DFT results

Cd4Hg2SeTe5 in P3m1, trigonal, Te-site As (site 5 of 5), 1 in 15
functional: PET-OMat-S (machine-learned potential)
substitution energy E_sub: 0.9 eV

Au7Zn in Fm-3m, cubic, Zn-site Al, 1 in 4
functional: MACE-MPA-0 (machine-learned potential)
substitution energy E_sub: -0.3 eV

La8PtGe5 in I-4, In substituting for Ge (site 2 of 2), 1 in 10
functional: PET-OMAD-S (machine-learned potential)
substitution energy E_sub: 1.0 eV

CrSbSe3 in Pnma, Hg substituting for Sb, 1 in 8
functional: r2SCAN+rVV10
substitution energy E_sub: 1.3 eV